Computed values

Q: What does transition-state theory on HSE06-D3(BJ)//r2SCAN+rVV10 give for tris(acetylacetonato)ruthenium adsorbed on a full inhibitor layer of bis(dimethylamino)dimethylsilane (bound by SiMe2(NMe2)2 + H* → SiC4H12N* + C2H7N; 2.1 per nm²) on a-SiO2 with a surface OH coverage of 4.1 per nm² (surface cell area 1.45 nm², p = 10 Pa) (remark: not checked against measurements; crowded by its periodic images; one patch of a glass that a learned potential made; the slab has a lower form; with estimated vibrations)?
A: The log10 of the equilibrium fractional coverage by the intact molecule, ignoring reactions (250 °C) is -7.3.